Computed values

| Crystal | Case | Functional | Remark | Δd_7,8/d_bulk (cation layers counted from the positive-polarization face) [%] |
|---|---|---|---|---|
| substrate-free Hf0.5Zr0.5O2 film with a thickness of 8 cation layers, cut parallel to the (011) plane of the polar Pca21 crystal | polarization along c, alternating Hf and Zr planes, 1 F⁻ adsorbed on the positive surface and as many H⁺ on the negative surface per 37 Å² cell | r²SCAN+rVV10 | not checked against measurements | -9.5 |
| substrate-free ZrO2 film with a thickness of 8 cation layers, cut parallel to the (101) plane of the polar Pca21 crystal | polarized along c, with F⁻ and H⁺ adsorbed on the positive and negative surfaces respectively, each at a coverage of 1 per 37 Å² | r²SCAN+rVV10 | not checked against measurements | -10.4 |
| substrate-free HfO2 film with a thickness of 8 cation layers, cut parallel to the (011) plane of the polar Pca21 crystal | polar c axis, 1×2 supercell, 3 OH⁻ adsorbed on the positive surface and as many H⁺ on the negative surface per 74 Å² cell | r²SCAN+rVV10 | not checked against measurements; it may have no barrier to the lower form; only metastable | -6.2 |